Calculated properties

With r²SCAN, we obtain for an O atom (bonded to 1 In, 1 Ga and 1 Zn at 1.84 to 2.08 Å) (the higher in coupling of 2 such) in low-density amorphous structure of InGaZnO4 at 5.24 grams per cubic centimetre (defect-free quenched configuration #5) (remark: such values missed their lab check; a learned potential made the glass) a nuclear quadrupole coupling constant C_Q of ¹⁷O of 4.43 MHz and an electric field gradient asymmetry parameter of 0.68.